Simulation summary

Q: What does hybrid DFT (HSE06) give for the Cu-N pair (Cuᵢ–N_O) in low quartz (silica) (charge +1, spin 1/2, about C1 symmetry, nucleus: Cu with 1 N at 1.82 Å and 3 O at 1.93 to 2.31 Å, part of the defect and with the most spin) (remark: transition-metal guests' couplings missed their lab check; much of the isotropic part may be the PAW potential's error; the orbital term is left out, and may be large)?
A: The ⁶³Cu isotropic hyperfine constant is 689 MHz.

Task: estimate the r2SCAN on HSE06 geometries result for a Cu substitutional on Ti (Cu_Ti) in anatase (titanium dioxide) (charge -2, spin 1/2, about C2v symmetry, nucleus: Cu with 6 O at 1.95 to 2.32 Å, part of the defect and with the most spin) (remark: transition-metal guests' couplings missed their lab check; much of the isotropic part may be the PAW potential's error; the orbital term is left out, and may be large).
Answer: ⁶³Cu isotropic hyperfine constant -229 MHz

Task: estimate the DD-PBE0 on HSE06 geometries result for the N-Cu pair (N_O–Cu_Zn) in wurtzite zinc oxide [P6₃mc] (charge +2, spin 1, about Cs symmetry, nucleus: Cu with 2 O at 1.85 Å and 1 N at 1.87 Å, part of the defect, 1.87 Å from the atom with the most spin) (remark: transition-metal guests' couplings missed their lab check; much of the isotropic part may be the PAW potential's error; the orbital term is left out, and may be large).
Answer: ⁶³Cu isotropic hyperfine constant -240 MHz

Q: What does r2SCAN on HSE06 geometries give for substitutional Cu (Cu_Si) in diamond cubic silicon [Fd3̄m] (charge 0, spin 1/2, about Cs symmetry, nucleus: Cu with 4 Si at 2.28 to 2.37 Å, part of the defect, 2.37 Å from the atom with the most spin) (remark: transition-metal guests' couplings missed their lab check; not the lowest state that a search found; not HSE06's ground state; may be spin-contaminated; sensitive to the k-mesh; much of the isotropic part may be the PAW potential's error; rough, as it's sensitive to the k-mesh; the orbital term is left out, and may be large)?
A: The ⁶³Cu isotropic hyperfine constant is -59.6 MHz.

Task: estimate the hybrid DFT (HSE06) result for Cu on In's site in bixbyite In2O3 [Ia-3] (charge -1, spin 1/2, on the In site with 6 O at a mean 2.19 Å, about C2 symmetry, nucleus: Cu with 4 O at 1.99 to 2.17 Å, part of the defect and with the most spin) (remark: transition-metal guests' couplings missed their lab check; much of the isotropic part may be the PAW potential's error; the orbital term is left out, and may be large).
Answer: ⁶³Cu isotropic hyperfine constant -307 MHz